First-principles data

reaction Al(CH3CH(CH2)CH3)2(dmap)* → Al(CH3CH(CH2)CH3)(dmap)* + CH3CH(CH2)CH3* on Al/Cu-terminated θ-CuAl2(101), dmap: 1-dimethylamino-2-propoxide by rev-vdW-DF2 → stretched Al-C bond length in the TS geometry (bond breaking) 2.35 Å, magnitude of the imaginary vibrational wavenumber at the saddle point, slab kept rigid 382 cm-1, net Bader charge of the adsorbate at the transition state -0.42 e, zero-point vibrational energy correction to the forward reaction barrier -0.04 eV
the reaction Al(CH3)2Cl* → Al(CH3)Cl* + CH3* on Al/Ni-terminated NiAl(110) precovered with 1.2 iPr-dad per nm², 1.64 nm² cell, iPr-dad: 1,4-diisopropyl-1,4-diazabutadiene by rev-vdW-DF2 → stretched Al-C bond length in the TS geometry (bond breaking) 2.86 Å, magnitude of the imaginary vibrational wavenumber at the saddle point, slab kept rigid 67 cm-1, net Bader charge of the adsorbate at the transition state -0.01 e, zero-point vibrational energy correction to the forward reaction barrier -0.02 eV